Calculations on C4H20B4Cl2N2O6 [P-1] (at 2 GPa) with HSE06+D3 yield an average volume per atom of 8 Å³/atom.

With r2SCAN, we obtain for Co1 Pt1 Zr2 [P2_1/m, No. 11] a mean bond length between the Co site and its 9 nearest neighbours of 2.755 Å.

Calculations on ordered ZnSe0.5Te0.5 [R3m, No. 160] (R3m order with 25% unlike pairs) with HSE06 yield an a-axis lattice constant of 4.191 Å, a lattice constant c of 41.01 Å, a ρ of 5.388 g/cm^3 and a mean NN distance of 2.529 Å.

With PBEsol, we obtain for Pt2Ag3 [I4/mmm] a C33 of 204.9 GPa, a C44 of 63.41 GPa, a Poisson's ratio (Hill) of 0.376, a longitudinal sound velocity v_l (polycrystalline) of 3.985 km/s, a shear sound speed (polycrystalline) of 1.775 km/s and an elastic-constant Debye temperature T_D of 237.4 K.

With PBEsol, we obtain for Bi1 La1 [P4/mmm, No. 123] an average volume per atom of 31 Å³/atom.

With PBEsol, we obtain for Au1 Pd5 Sn6 [P-3m1, No. 164] an average volume per atom of 20 Å³/atom.

Calculations on Se1 Te2 Ti3 [R32, No. 155] with PET-OMat-S (machine-learned potential) (remark: without LO-TO splitting) yield a maximum zone-center phonon frequency (no LO-TO splitting) of 273 cm^-1.

Calculations on Y6As2Sb3Bi [C2/m] (-1.5% biaxial strain in the (001) plane) with r2SCAN yield an a-axis lattice constant of 18.52 Å, a b lattice parameter of 4.243 Å, a lattice constant c of 8.723 Å, a ρ of 6.247 g/cm^3, a mean NN distance of 2.958 Å and a shortest As–X distance (X in the first shell) of 2.904 Å.